We ran r2SCAN ΔSCF on r2SCAN+rVV10 geometries on an N atom (bonded to 2 C and Hf; one of 2 alike) of intact adsorbed Hf(NMe2)4 on hydroxylated anatase TiO2(001), with 4.7 terminal OH per nm² (coverage 0.78 per nm²) (remark: its lab check passed, but had no case like this; the real surface's full reconstruction is left out; at best metastable, as a reacted form is lower) and found that its N 1s core ionization energy (relative to the vacuum level of the surface with no adsorbate, calibrated using one experimental peak) is 402.93 eV.